With HSE06 on r2SCAN geometries, we obtain for the recoil ejection of SiF3 from the surface of initially bare Si(100), with buckled dimers (p(2×2)), then modified (added F: 16.9 per nm²) (kick along the outward normal to the group SiF3 as a whole, which has 1 Si-Si bond to the surface and whose Si lies 0.67 Å below the highest atom, 1.18 nm² cell at 0 K) (remark: the same calculation in r2SCAN missed its lab check on differences between elements' cohesive energies) an energy cost of removing a neutral SiF3 group with both fragment and surface held rigid of 2.70 eV.